compound; symmetry; system; method; remark; ⁶⁹Ga A-tensor eigenvalue of least magnitude [MHz]; intermediate-magnitude principal value of the ⁶⁹Ga hyperfine tensor [MHz]; gallium-69 hyperfine parameter along the principal axis of strongest coupling [MHz]
monoclinic Ga2O3; -; N–Li complex (N_O–Li_Ga), charge 0, spin 1/2, on the O site with 3 Ga at a mean 1.91 Å and the Ga site with 6 O at a mean 2.00 Å, about C1 symmetry, nucleus: Ga with 5 O at 1.94 to 2.03 Å and 1 N at 2.11 Å, 2.11 Å from the atom with the most spin; HSE06; the isotropic part lacks core polarization; -54.0; -57.1; -58.3
zinc-blende GaAs; F-43m; N on As's site next to Se on As's site, charge 0, spin 1/2, about Cs symmetry, nucleus: Ga with 1 N at 2.06 Å and 3 As at 2.50 to 2.52 Å, 3.36 Å from the atom with the most spin, mean of 2 alike; HSE06; "this charge is never the stable one; the cell is far too small for this state; the isotropic part lacks core polarization"; 474; 475; 486
GaN; -; Fe–Cd complex (Fe_Ga–Cd_Ga), charge 0, spin 2, about C1 symmetry, nucleus: Ga with 4 N at 1.93 to 1.96 Å, 3.23 Å from the atom with the most spin; HSE06; the isotropic part lacks core polarization; 20.6; 21.1; 26.5